{"compound": "Ca6SnO8", "space_group": "Fm-3m", "system": "Bi substituting for Sn, 1 in 4", "method": "r2SCAN", "ΔE_sub [eV]": 3.01}
{"compound": "AlAs3In7Sb5", "space_group": "No. 156", "system": "Sn_Al center, 1 in every 4 substituted", "method": "PBEsol", "ΔE_sub [eV]": 0.52}
{"compound": "tetragonal Mo5Si3", "space_group": "I4/mcm", "system": "Ge substituting for Si (next to 8 Mo and 2 Si), 1 in 18", "method": "r2SCAN-L", "remark": "doubtful: it includes the strain energy of another functional's geometry", "ΔE_sub [eV]": 0.93}
{"compound": "calcium nitride CaN6", "space_group": "No. 70", "system": "Se_N center (2-fold site), 1 in every 36 substituted", "method": "PBEsol+D3(BJ)", "remark": "doubtful: it includes the strain energy of another functional's geometry", "ΔE_sub [eV]": 3.89}
{"compound": "yttrium cobalt nickel arsenide Y2CoNi3As4", "space_group": "No. 21", "system": "Cu_Ni center (5-fold site), 1 in every 9 substituted", "method": "PET-OMat-S (machine-learned potential)", "ΔE_sub [eV]": 0.86}
{"compound": "AsGa2In3Sb4", "space_group": "No. 1", "system": "Si_In center (next to 1 As and 3 Sb), 1 in every 9 substituted", "method": "r2SCAN+rVV10", "remark": "doubtful", "ΔE_sub [eV]": 1.39}
{"compound": "SiO2 (silica)", "space_group": "No. 9", "system": "Sb_Si center (site 2 of 2), 1 in every 12 substituted", "method": "N12", "remark": "doubtful: it includes the strain energy of another functional's geometry", "ΔE_sub [eV]": 6.47}
{"compound": "ScTaRuIr", "space_group": "F-43m", "system": "Mo substituting for Ta, 1 in 8", "method": "HSE06", "ΔE_sub [eV]": 1.45}